First-principles data

KNa2Sn2Br7 [Imm2] by r²SCAN+rVV10 => volume 33.1 Å³ per atom
TaMo [Cmmm] by r2SCAN => bulk modulus 235 GPa